monolayer WSe2 under 3% of biaxial tension by r2SCAN+rVV10 (remark: a thin slab's edges, which may be those of its other face) → valence band maximum relative to the vacuum level -5.46 eV, conduction band minimum relative to the vacuum level -4.14 eV